First-principles data

| crystal | case | functional | result |
|---|---|---|---|
| [CH₃CH₂OH···cyclo-(OSiH₂OSiH₂OSiH₂)]‡ transition state on the gas-phase pathway to CH₃CH₂OSiH₂OSiH₂OSiH₂OH | singlet path; second reactant: a molecular model of a siloxane ring of three Si; surface modeled: silica | ωB97X-D3(BJ) | length of the H-O bond being cleaved 1.12 Å; H-O Mayer bond order (breaking bond) 0.59; length of the Si-O bond being cleaved 2.01 Å; Si-O Mayer bond order (breaking bond) 0.58; incipient H–O bond distance 1.30 Å; forming-bond H-O Mayer BO 0.34 |
| gas-phase addition pathway from MoOCl₃ + CH₃OH to Mo(CH₃O)(OH)Cl₃ | - | ωB97X-D3(BJ) | internuclear distance R(H-O) of the ruptured bond in the reaction product 3.70 Å; product Mayer bond order for the broken hydrogen–oxygen bond 0.00; Mo–O internuclear separation for the product's new bond 1.78 Å; Mayer bond order (MBO) of the newly formed Mo–O bond in the product 1.14; H–O internuclear separation for the product's new bond 0.97 Å; Mayer bond order (MBO) of the newly formed H–O bond in the product 0.93 |